Calculated properties

With r²SCAN molecular dynamics, we obtain for the recoil ejection of HfCl2 from the surface of reconstructed clean m-HfO2(001) surface, subsequently with O exchanged for 2 Cl (5.7 per nm²) (outward normal recoil of the entire HfCl2 group, E = 3.963 eV (1 Hf-O + 2 Hf-Cl bonds to the substrate, Hf depth 1.98 Å from the topmost atom), 1.06 nm² lateral cell, 0 K, 1 trajectory, ejected fragment = kicked atoms + ligands carried along − any that split off) (remark: may be off, as the trajectory didn't conserve energy well) a restoring force acting on the outgoing fragment, t = 32.04 fs of 3.93 eV/Å, a restoring force acting on the outgoing fragment, t = 77.04 fs of 2.37 eV/Å, a restoring force acting on the outgoing fragment, t = 155.04 fs of 0.77 eV/Å, a restoring force acting on the outgoing fragment, t = 248.04 fs of 0.79 eV/Å, a restoring force acting on the outgoing fragment, t = 353.03 fs of 0.93 eV/Å and a restoring force acting on the outgoing fragment, t = 485.03 fs of -1.10 eV/Å.